Calculated properties

Task: estimate the B2GP-PLYP-D3(BJ)//ωB97X-D3(BJ) result for gaseous BMe3(PH3) (name: trimethyl(phosphine)boron) (remark: not checked against measurements; the ion is at best metastable).
Answer: vertical detachment energy of the anion (weakly bound fragments) 2.13 eV